Compound  Symmetry  System  Theory  Remark  Result
NiRh3Al8  Pm-3m  -  HSE06  -  theoretical electronic band gap 0.00 eV
NbO  No. 221  Nb-site Gd, sublattice concentration 1/12  HSE12s  -  density of states N(E) averaged over approximately EF ± 0.4 eV 0.201 states/eV per atom; spin polarization near the Fermi level 1.85 %; total spin moment per cell 7.123 Bohr magnetons; maximum local spin moment 6.979 Bohr magnetons
SrPt2Ge  No. 194  (11-20) surface plane, 10.8 Å thick film  HSE06  doubtful: it includes the strain energy of another functional's geometry  surface energy σ 0.98 J/m2
ZrNb2C2  No. 71  (100) surface plane, 9.7 Å thick film  HSE06  doubtful: it includes the strain energy of another functional's geometry  surface energy σ 3.34 J/m2
Fe5Co3  No. 139  (100) surface plane, 4.0 Å thick film  HSE06  -  total magnetic moment per atom 2.63 μ_B/atom
Zr5Sc3Pb8  No. 8  -  r²SCAN  -  density of states N(E) averaged over approximately EF ± 0.4 eV 0.476 states/eV per atom; energy relative to the composition-weighted average of ScPb and ZrPb in their Pnma forms -5.573 meV per atom
LaSeO3F  P-1  (100) surface, 9.2 Å film  r²SCAN  -  theoretical min. direct gap 4.807 eV
ordered Ta0.75Nb0.25Au2  No. 71  -  HSE06  -  volume per atom 17.1 Å³ per atom
ScPdSi  Pnma  (001) surface, 7.5 Å film  PBEsol  -  density of states N(E) averaged over approximately EF ± 0.2 eV 0.838 states/eV per atom
Ni5Sn7  No. 107  Sn-site Bi (site 3 of 3), sublattice concentration 1/21  LDA  -  density of states N(E) averaged over approximately EF ± 0.4 eV 0.477 states/eV per atom
HfSTe  No. 11  -  r2SCAN+D3(BJ)  -  average layer-to-layer distance 6.653 Å
Ca2RhZn3  No. 166  neutral Ca vacancy defect, cell size N_atoms = 24  MS-B86bl  -  density of states N(E) averaged over approximately EF ± 0.4 eV 0.508 states/eV per atom